the Boltzmann equation for a metal (r2SCAN, scaled by Ziman's formula, with PBEsol's spin-orbit correction) predicts that HfTi2C (Cmmm) has a phonon-limited resistivity at 77 K by Ziman's formula in r2SCAN, with any correction for spin-orbit coupling of 3.98 μΩ cm. DD-r2SCANH with spin-orbit coupling predicts that Cd2MgO3 (Cmcm) has an excess of the least direct gap over the band gap by DD-r2SCANH of 0.84 eV. a model fitted to full electron-phonon transport (PBEsol, on bands fitted to HSE06's) gives Cs3AgSe2 (R-3c) a best power factor with electrons, as a mean over directions, by a model fitted to full matrix elements of 2.8 μW/(cm K²). r²SCAN predicts that Ga12PdTb4 (Im-3m) (remark: 4f moments left out) has a net magnetic moment of 0.00 μB per atom. r2SCAN, for the best-conducting or the mean polarisation gives Y3Ti2N4 (P-3m1) (remark: above a zero of ε1 at 2.36 eV that is too damped to count) an energy of the lowest plasmon for the best-conducting or the mean polarisation of 13.58 eV. r²SCAN gives CrS6Ti3 (R-3) a shear modulus of 55 GPa and a Young's modulus of 128 GPa. HSE06+D3 predicts that ScSbS3 (P21/m) (temperature: 300) has a lattice thermal conductivity along c at 300 K by the Boltzmann equation in HSE06 of 1.86 W/(m K). r2SCAN+rVV10, at 300 K with vibrations predicts that Al4LaLu (F-43m) has a volume at 300 K with vibrations by r2SCAN of 20.93 Å³ per atom.